Relaxed structures from a DFT study of the etch step *Al + *NH2 + HF(g) → *Al-F + NH3(g) (HF turning NH2 into NH3; once the site has reacted with 1 HF) on AlN(10-10), with one OH on each top Al and one H on each top N

They can include metastable forms, forms that only their symmetry keeps from distorting, and reference structures, such as a clean host or a free molecule. Many lattices were held, and may come from another functional. Learned potentials proposed many of the starting structures, and made any amorphous part.

A slab (48 Al, 2 F, 23 H, 47 N and 12 O atoms), relaxed in r2SCAN+rVV10 with the first 66 atoms held:
132
Lattice="10.556 0 0 -4.6852 8.7729 0 0 0 27.5" pbc="T T F"
H 3.759 1.331 6
H 6.495 2.793 6.001
H -1.322 4.256 6
H 1.415 5.717 6.001
H 4.154 7.18 6
H -3.665 8.642 6.001
O 1.744 0.235 6.521
O 4.482 1.697 6.521
O 7.219 3.159 6.521
O -0.599 4.622 6.521
O 2.139 6.083 6.521
O 4.877 7.546 6.521
H 8.129 1.276 7.295
H 0.311 2.738 7.295
H 3.049 4.2 7.295
H 5.787 5.662 7.295
H -2.032 7.125 7.295
H 0.706 8.587 7.295
Al 1.382 0.71 8.15
N 8.305 0.917 8.241
Al 4.12 2.172 8.15
N 0.487 2.38 8.241
Al 6.857 3.634 8.15
N 3.225 3.842 8.241
Al -0.961 5.096 8.15
N 5.963 5.304 8.241
Al 1.777 6.558 8.15
N -1.856 6.766 8.241
Al 4.515 8.021 8.15
N 0.882 8.228 8.241
Al 6.636 0.75 9.088
N 3.014 0.944 9.072
Al -1.182 2.212 9.088
N 5.751 2.406 9.072
Al 1.556 3.675 9.088
N 8.489 3.868 9.072
Al 4.293 5.137 9.088
N 0.671 5.33 9.072
Al -3.525 6.599 9.088
N 3.409 6.792 9.072
Al -0.787 8.061 9.088
N -4.409 8.254 9.072
Al 0 -0.001 10.861
N 6.924 0.212 10.868
Al 2.738 1.462 10.861
N -0.894 1.675 10.868
Al 5.475 2.924 10.861
N 1.844 3.137 10.868
Al -2.343 4.386 10.861
N 4.582 4.599 10.868
Al 0.395 5.848 10.861
N -3.237 6.061 10.868
Al 3.133 7.31 10.861
N -0.499 7.523 10.868
Al 5.278 0.001 11.768
N 1.645 0.212 11.762
Al 8.015 1.463 11.768
N 4.383 1.675 11.762
Al 0.197 2.925 11.768
N 7.121 3.137 11.762
Al 2.935 4.387 11.768
N -0.697 4.599 11.762
Al 5.673 5.849 11.768
N 2.041 6.061 11.762
Al -2.145 7.311 11.768
N 4.778 7.523 11.762
Al 1.361 0.738 13.542
Al 4.115 2.203 13.538
N 8.294 0.949 13.556
N 0.477 2.408 13.553
Al 6.833 3.658 13.552
N 3.209 3.865 13.557
Al -0.974 5.114 13.553
N 5.94 5.334 13.559
Al 1.773 6.574 13.556
N -1.871 6.79 13.555
Al 4.495 8.046 13.551
N 0.877 8.249 13.552
N 3.027 0.924 14.421
N 8.48 3.874 14.442
Al 7.033 6.582 14.448
Al -0.761 8.025 14.438
Al 6.648 0.732 14.46
Al -1.17 2.211 14.459
N 5.745 2.407 14.458
Al 1.571 3.645 14.476
Al 4.292 5.111 14.487
N 0.676 5.32 14.456
N 3.414 6.796 14.454
N -4.41 8.269 14.472
Al 2.807 1.54 16.142
Al 10.457 0.077 16.219
N 6.929 0.196 16.234
N -0.899 1.725 16.24
Al 5.424 2.964 16.247
N 1.858 3.079 16.242
Al 8.183 4.371 16.223
Al 0.42 5.829 16.241
N 7.316 6.061 16.232
Al 3.138 7.312 16.244
N -0.484 7.504 16.232
N 4.547 4.612 16.264
F 1.731 0.106 16.805
N 4.387 1.595 17.069
N 7.104 3.101 17.076
N -0.732 4.584 17.085
N 2.076 6.043 17.104
Al -2.047 7.131 17.128
N 4.833 7.52 17.095
Al 8.013 1.442 17.16
Al 5.671 5.815 17.162
Al 0.624 8.73 17.169
Al 0.293 2.929 17.357
Al 2.843 4.306 17.428
H 4.214 2.03 17.997
H 6.933 3.45 18.028
H -0.85 4.916 18.05
H 1.807 6.415 18.027
H 4.61 7.856 18.041
F 1.296 3.959 18.523
O 0.258 1.618 18.56
O 8.107 0.832 18.781
O 3.766 3.721 18.794
O 6.035 5.327 18.787
O -2.029 7.018 18.827
O 0.76 8.142 18.793
H 4.575 4.173 19.075
H 8.933 1.076 19.222
H 0.829 1.764 19.321
H 6.703 5.814 19.284
H -1.258 7.378 19.287
H 1.47 8.522 19.328

A slab (48 Al, 2 F, 23 H, 47 N and 12 O atoms), relaxed in r2SCAN+rVV10 with the first 66 atoms held:
132
Lattice="10.556 0 0 -4.6852 8.7729 0 0 0 27.5" pbc="T T F"
H 3.759 1.331 6
H 6.495 2.793 6.001
H -1.322 4.256 6
H 1.415 5.717 6.001
H 4.154 7.18 6
H -3.665 8.642 6.001
O 1.744 0.235 6.521
O 4.482 1.697 6.521
O 7.219 3.159 6.521
O -0.599 4.622 6.521
O 2.139 6.083 6.521
O 4.877 7.546 6.521
H 8.129 1.276 7.295
H 0.311 2.738 7.295
H 3.049 4.2 7.295
H 5.787 5.662 7.295
H -2.032 7.125 7.295
H 0.706 8.587 7.295
Al 1.382 0.71 8.15
N 8.305 0.917 8.241
Al 4.12 2.172 8.15
N 0.487 2.38 8.241
Al 6.857 3.634 8.15
N 3.225 3.842 8.241
Al -0.961 5.096 8.15
N 5.963 5.304 8.241
Al 1.777 6.558 8.15
N -1.856 6.766 8.241
Al 4.515 8.021 8.15
N 0.882 8.228 8.241
Al 6.636 0.75 9.088
N 3.014 0.944 9.072
Al -1.182 2.212 9.088
N 5.751 2.406 9.072
Al 1.556 3.675 9.088
N 8.489 3.868 9.072
Al 4.293 5.137 9.088
N 0.671 5.33 9.072
Al -3.525 6.599 9.088
N 3.409 6.792 9.072
Al -0.787 8.061 9.088
N -4.409 8.254 9.072
Al 0 -0.001 10.861
N 6.924 0.212 10.868
Al 2.738 1.462 10.861
N -0.894 1.675 10.868
Al 5.475 2.924 10.861
N 1.844 3.137 10.868
Al -2.343 4.386 10.861
N 4.582 4.599 10.868
Al 0.395 5.848 10.861
N -3.237 6.061 10.868
Al 3.133 7.31 10.861
N -0.499 7.523 10.868
Al 5.278 0.001 11.768
N 1.645 0.212 11.762
Al 8.015 1.463 11.768
N 4.383 1.675 11.762
Al 0.197 2.925 11.768
N 7.121 3.137 11.762
Al 2.935 4.387 11.768
N -0.697 4.599 11.762
Al 5.673 5.849 11.768
N 2.041 6.061 11.762
Al -2.145 7.311 11.768
N 4.778 7.523 11.762
N 8.288 0.938 13.545
Al 4.12 2.203 13.531
Al 6.835 3.665 13.543
Al -0.976 5.119 13.549
N 0.881 8.243 13.547
Al 1.358 0.726 13.559
N 0.47 2.398 13.554
N 3.206 3.861 13.566
N 5.942 5.343 13.56
Al 1.777 6.57 13.551
N -1.875 6.797 13.563
Al 4.513 8.05 13.574
N 3.043 0.941 14.408
Al 9.364 2.206 14.434
N 5.756 2.399 14.447
N 8.476 3.876 14.415
N 0.688 5.304 14.436
Al -0.754 8.028 14.438
Al 6.653 0.719 14.453
Al 1.556 3.624 14.478
Al 4.297 5.115 14.462
Al 7.026 6.6 14.473
N 3.415 6.79 14.461
N -4.416 8.292 14.54
Al 2.814 1.505 16.147
N 6.922 0.185 16.239
N 9.558 1.746 16.207
Al 5.452 2.934 16.223
Al 8.196 4.35 16.204
N 4.567 4.583 16.24
Al 0.435 5.813 16.213
N 7.312 6.022 16.237
Al 3.138 7.308 16.249
N -0.432 7.479 16.213
N 1.823 3.051 16.292
Al 10.48 0.128 16.381
F -2.725 8.719 16.623
N -0.716 4.601 17.018
N 4.401 1.6 17.072
N 7.096 3.11 17.081
N 2.083 5.988 17.095
Al -1.989 7.052 17.111
N 4.812 7.49 17.113
Al 7.972 1.448 17.159
Al 2.948 4.31 17.217
Al 5.682 5.805 17.167
Al 0.623 8.71 17.168
Al 0.178 2.82 17.323
F 0.498 0.971 17.937
H 4.189 1.988 18.006
H 6.899 3.48 18.02
H -0.792 4.807 18.021
H 1.841 6.324 18.037
H 4.598 7.783 18.075
O 8.109 0.856 18.785
O 3.365 3.723 18.787
O 5.9 5.243 18.794
O -2.055 6.964 18.81
O 0.782 8.131 18.791
O 0.229 3.299 18.999
H 4.114 4.155 19.221
H 6.562 5.695 19.332
H -1.308 7.305 19.318
H 1.483 8.531 19.32
H 8.696 1.294 19.407
H 0.784 2.812 19.611

A slab (48 Al, 2 F, 23 H, 47 N and 12 O atoms), relaxed in r2SCAN+rVV10 with the first 66 atoms held:
132
Lattice="10.556 0 0 -4.6852 8.7729 0 0 0 27.5" pbc="T T F"
H 3.759 1.331 6
H 6.495 2.793 6.001
H -1.322 4.256 6
H 1.415 5.717 6.001
H 4.154 7.18 6
H -3.665 8.642 6.001
O 1.744 0.235 6.521
O 4.482 1.697 6.521
O 7.219 3.159 6.521
O -0.599 4.622 6.521
O 2.139 6.083 6.521
O 4.877 7.546 6.521
H 8.129 1.276 7.295
H 0.311 2.738 7.295
H 3.049 4.2 7.295
H 5.787 5.662 7.295
H -2.032 7.125 7.295
H 0.706 8.587 7.295
Al 1.382 0.71 8.15
N 8.305 0.917 8.241
Al 4.12 2.172 8.15
N 0.487 2.38 8.241
Al 6.857 3.634 8.15
N 3.225 3.842 8.241
Al -0.961 5.096 8.15
N 5.963 5.304 8.241
Al 1.777 6.558 8.15
N -1.856 6.766 8.241
Al 4.515 8.021 8.15
N 0.882 8.228 8.241
Al 6.636 0.75 9.088
N 3.014 0.944 9.072
Al -1.182 2.212 9.088
N 5.751 2.406 9.072
Al 1.556 3.675 9.088
N 8.489 3.868 9.072
Al 4.293 5.137 9.088
N 0.671 5.33 9.072
Al -3.525 6.599 9.088
N 3.409 6.792 9.072
Al -0.787 8.061 9.088
N -4.409 8.254 9.072
Al 0 -0.001 10.861
N 6.924 0.212 10.868
Al 2.738 1.462 10.861
N -0.894 1.675 10.868
Al 5.475 2.924 10.861
N 1.844 3.137 10.868
Al -2.343 4.386 10.861
N 4.582 4.599 10.868
Al 0.395 5.848 10.861
N -3.237 6.061 10.868
Al 3.133 7.31 10.861
N -0.499 7.523 10.868
Al 5.278 0.001 11.768
N 1.645 0.212 11.762
Al 8.015 1.463 11.768
N 4.383 1.675 11.762
Al 0.197 2.925 11.768
N 7.121 3.137 11.762
Al 2.935 4.387 11.768
N -0.697 4.599 11.762
Al 5.673 5.849 11.768
N 2.041 6.061 11.762
Al -2.145 7.311 11.768
N 4.778 7.523 11.762
Al 1.37 0.729 13.545
Al 4.118 2.205 13.533
Al 6.838 3.659 13.548
Al -0.979 5.122 13.55
Al 4.5 8.031 13.548
N 8.29 0.933 13.552
N 0.479 2.406 13.556
N 3.214 3.875 13.555
N 5.957 5.337 13.566
Al 1.759 6.59 13.55
N -1.871 6.794 13.565
N 0.855 8.255 13.569
N 3.031 0.952 14.414
Al 9.381 2.188 14.439
Al 1.557 3.683 14.443
N 8.487 3.854 14.426
N 0.663 5.353 14.448
N 6.154 8.238 14.449
Al 6.64 0.731 14.458
N 5.75 2.411 14.455
Al 4.309 5.123 14.466
Al -3.491 6.563 14.501
N 3.405 6.792 14.451
Al -0.792 8.032 14.496
Al 2.799 1.59 16.125
Al 10.48 0.006 16.19
N 6.905 0.21 16.24
N 9.655 1.653 16.221
Al 5.469 2.957 16.24
N 1.856 3.159 16.22
Al 8.211 4.355 16.211
Al 0.356 5.871 16.242
Al 3.103 7.328 16.23
N 4.589 4.613 16.251
N -3.199 6.019 16.293
N -0.578 7.536 16.318
F 1.604 0.421 16.697
N -0.669 4.506 17
N 4.377 1.65 17.079
Al 0.218 2.876 17.139
N 7.135 3.086 17.081
N 2.034 6.043 17.08
N 4.784 7.496 17.06
Al 8.022 1.421 17.169
Al 2.945 4.387 17.171
Al 5.704 5.844 17.209
Al 0.589 8.75 17.187
Al -2.059 6.996 17.493
H 4.152 2.024 18.013
H 6.955 3.447 18.027
H -0.785 4.87 17.972
H 1.84 6.392 18.028
H 4.624 7.862 18.009
F -3.344 7.663 18.421
O 0.366 2.274 18.742
O 8.254 0.845 18.785
O 3.139 3.77 18.776
O 5.772 5.167 18.808
O -1.182 6.288 18.833
O 0.894 8.261 18.82
H 9.01 1.211 19.265
H 1.09 2.569 19.303
H 3.868 4.16 19.278
H -0.545 6.854 19.29
H 1.65 8.662 19.27
H 6.256 5.669 19.471
